When S3SnSr in R-3c (lattice fixed to that of BaSnS3) is calculated with PBEsol (remark: without LO-TO splitting), the top zone-centre optical mode is 311 cm⁻¹. We ran PBEsol on VTiCN in R3m (at 7.5 GPa) and found that its computed VBM–CBM gap is 0.00 eV. When C3GeSi4 in Cm is calculated with HSE06, the average volume per atom is 12.8 A^3/atom. We ran LDA (VWN) on MnPt in P4/mmm ((110) biaxial strain, ε = +2.25%) and found that its magnetic moment per atom is 0.00 Bohr magnetons per atom. We ran HSEsol+SOC on GeNaSb in P6_3mc (+2% (0001) biaxial strain, out-of-plane dimension fixed) and found that its computed VBM–CBM gap is 0.21 eV. We ran SevenNet-0 (machine-learned potential) on Al3IrTiW in Amm2 and found that its B0 is 146 GPa. We ran r2SCAN on AlBGaP3 in P3m1 (at a pressure of 8 GPa) and found that its lattice parameter along the a axis is 3.552 angstrom, its c-axis length is 8.944 angstrom, its ρ is 3.405 g/cm^3, its mean nearest-neighbour (NN) spacing is 2.127 angstrom, its shortest P–neighbor distance in the first coordination shell is 1.945 angstrom and its maximum first-shell P–neighbour separation r_max is 2.291 angstrom. When V5Ru in Cmmm is calculated with optB88-vdW (remark: doubtful: it includes the strain energy of another functional's geometry), the formation energy is -0.23 eV per atom.